Q: What does r²SCAN+SOC give for a silver substitutional on palladium (Ag(Pd)) (site 2 of 3) in Al6 Au1 Pd5 (P2/m, No. 10) (on 1 of 20 sublattice sites) (remark: doubtful: it includes the strain energy of another functional's geometry)?
A: The substitutional energy is 1.73 eV.

Q: What does PET-OMat-S (machine-learned potential) give for P substituting for Ti in TiO2-II (Pbcn) (1 in 16)?
A: The substitutional energy is 4.31 eV.

Q: What does PBEsol give for a zinc substitutional on molybdenum (Zn(Mo)) in molybdenum mononitride (P3m1, No. 156) (on 1 of 18 sublattice sites)?
A: The substitutional energy is 0.77 eV.

Q: What does PBEsol give for an oxygen substitutional on carbon (O(C)) (site 2 of 2) in C4 N1 Zr5 (C2/m, No. 12) (on 1 of 12 sublattice sites)?
A: The substitutional energy is -4.33 eV.

Q: What does r2SCAN give for a hafnium substitutional on zirconium (Hf(Zr)) in Ca1 Mn4 Si4 Zr1 (P4/mmm, No. 123) (on 1 of 4 sublattice sites)?
A: The substitutional energy is 0.35 eV.

Q: What does PBEsol give for an indium substitutional on tin (In(Sn)) in Ir1 La1 Sn1 (P31m, No. 157) (on 1 of 9 sublattice sites)?
A: The substitutional energy is 0.54 eV.

Q: What does HSE06 give for an iridium substitutional on iron (Ir(Fe)) (8-fold site) in Fe5 Si3 (P6_3/mcm, No. 193) (on 1 of 20 sublattice sites) (remark: doubtful: it includes the strain energy of another functional's geometry)?
A: The substitutional energy is -0.85 eV.

Task: estimate the BEEF-vdW result for a molybdenum substitutional on gold (Mo(Au)) in AuCu I (on 1 of 16 sublattice sites) (remark: doubtful: it includes the strain energy of another functional's geometry).
Answer: substitutional energy 1.62 eV

Q: What does MS0 give for a scandium substitutional on titanium (Sc(Ti)) in alpha2-trititanium aluminide (on 1 of 18 sublattice sites) (remark: doubtful: it includes the strain energy of another functional's geometry)?
A: The substitutional energy is 0.55 eV.

Task: estimate the PBEsol result for a potassium substitutional on lanthanum (K(La)) (next to 2 Ge and 1 In) in Ge1 In1 La4 (P2_1/m, No. 11) (on 1 of 16 sublattice sites).
Answer: substitutional energy 1.54 eV

Task: estimate the HSE06+D3(BJ) result for a bismuth substitutional on selenium (Bi(Se)) (next to 3 Ta) in Se4 Ta1 Zr1 (P-3m1, No. 164) (on 1 of 16 sublattice sites) (remark: doubtful).
Answer: substitutional energy 1.92 eV

Task: estimate the PET-MAD-S 1.6 (machine-learned potential) result for Hg substituting for Cd (site 1 of 8) in Cd4S3Se (R3m) (1 in 24).
Answer: substitutional energy 1.21 eV

Task: estimate the SG4 result for Pb substituting for Al (site 6 of 7) in InAl7P2As6 (Pm) (1 in 14) (remark: doubtful: it includes the strain energy of another functional's geometry).
Answer: substitutional energy 1.93 eV

Q: What does MACE-MPA-0 (machine-learned potential) give for an antimony substitutional on bismuth (Sb(Bi)) in Ba3 Bi1 O1 (R-3m, No. 166) (on 1 of 7 sublattice sites)?
A: The substitutional energy is -0.13 eV.

Task: estimate the MACE-MPA-0 (machine-learned potential) result for Ga substituting for Zn in ZnSiO3 (R3m) (1 in 7).
Answer: substitutional energy -0.35 eV

Task: estimate the HSE06 result for an iodine substitutional on tellurium (I(Te)) (next to 4 Hg) in Hg3 Se2 Te2 Zn1 (Pm, No. 6) (on 1 of 8 sublattice sites) (remark: doubtful: it includes the strain energy of another functional's geometry).
Answer: substitutional energy -0.10 eV